Ge$_5$SSe$_2$Te$_2$ (No. 107) | MACE-MPA-0 (machine-learned potential) | lowest optical phonon at the zone centre (negative if imaginary) -103.6 cm⁻¹
Ga$_6$AuLa (No. 123), at 5 GPa | PBEsol | lowest optical phonon at the zone centre (negative if imaginary) 44.76 cm⁻¹
AuZn$_2$Y$_2$Ca (No. 107) | r2SCAN | lowest optical phonon at the zone centre (negative if imaginary) 30.42 cm⁻¹
Sr2MgSb2 (Cmc21) | AM05 | lowest optical phonon at the zone centre (negative if imaginary) 57.90 cm⁻¹
Ga$_2$Te$_5$ (No. 87), +2.25% uniaxial strain along [100], other dimensions held | r2SCAN | lowest optical phonon at the zone centre (negative if imaginary) 64.74 cm⁻¹
In$_2$LiSbTe$_2$ (No. 119), +1.5% biaxial strain in the (110) plane, other dimensions held | HSE06 | lowest optical phonon at the zone centre (negative if imaginary) 42.41 cm⁻¹
PbAl2S4 (I422) | r2SCAN | lowest optical phonon at the zone centre (negative if imaginary) -31.33 cm⁻¹
Tl2AgIrCl6 (P-3m1), on the lattice of Cs2AgIrCl6 | PET-OMat-S (machine-learned potential) | lowest optical phonon at the zone centre (negative if imaginary) -32.53 cm⁻¹
Zn$_4$Mg$_3$Te$_7$ (No. 160) | PBEsol | lowest optical phonon at the zone centre (negative if imaginary) 17.95 cm⁻¹ | mean electronic relative permittivity 7.500 | long-wavelength refractive index (mean over directions) 2.739
Mo$_2$LaSi$_2$C (No. 123), +2.4% uniaxial strain along [110], other dimensions held | PET-OMAD-S (machine-learned potential) | lowest optical phonon at the zone centre (negative if imaginary) 101.4 cm⁻¹
GaInAsSb (No. 24) | r2SCAN | lowest optical phonon at the zone centre (negative if imaginary) 53.80 cm⁻¹ | mean lattice thermal conductivity at 300 K 12.07 W/(m K) | mean lattice thermal conductivity at 300 K with a single isotope of each element 12.15 W/(m K)
CdBe$_4$Te$_5$ (No. 119), -1.6% uniaxial strain along [001] | GFN1-xTB (tight binding) | lowest optical phonon at the zone centre (negative if imaginary) 46.91 cm⁻¹
PtAsS (Pmn21) | PBEsol | lowest optical phonon at the zone centre (negative if imaginary) 83.54 cm⁻¹ | electron-phonon coupling constant λ 0.732 | electrons' mean free path at 300 K 3.458 nm
Mn (No. 166), at 10 GPa | CHGNet 0.3.0 (machine-learned potential) | lowest optical phonon at the zone centre (negative if imaginary) 66.76 cm⁻¹
PCl3 (P63), at 1.5 GPa | r2SCAN+D3(BJ) | lowest optical phonon at the zone centre (negative if imaginary) 64.57 cm⁻¹
As$_2$SSe$_2$ (No. 166) | rVV10 | lowest optical phonon at the zone centre (negative if imaginary) 38.22 cm⁻¹
CsNaO2Cl (Cm) | r2SCAN | lowest optical phonon at the zone centre (negative if imaginary) 58.57 cm⁻¹
HfPdCuGe2 (I-4m2) | PBEsol | lowest optical phonon at the zone centre (negative if imaginary) 88.48 cm⁻¹
SrAg2PbS4 (I-42m), +1.5% uniaxial strain along [100], other dimensions held | r2SCAN | lowest optical phonon at the zone centre (negative if imaginary) 60.30 cm⁻¹
HgCdSTe (No. 8), +2.4% shear strain between [010] and [001] | Stillinger-Weber (force field) | lowest optical phonon at the zone centre (negative if imaginary) 49.17 cm⁻¹
rock salt ZrC, -1% uniaxial strain along [111] | HSEsol | lowest optical phonon at the zone centre (negative if imaginary) 416.5 cm⁻¹
Sn$_2$Rh (No. 225) | rev-vdW-DF2 | lowest optical phonon at the zone centre (negative if imaginary) 132.1 cm⁻¹
Ni5Au (P4/mmm) | PBEsol | lowest optical phonon at the zone centre (negative if imaginary) 78.85 cm⁻¹
In$_4$AsSb$_3$ (No. 25) | PBEsol | lowest optical phonon at the zone centre (negative if imaginary) 35.66 cm⁻¹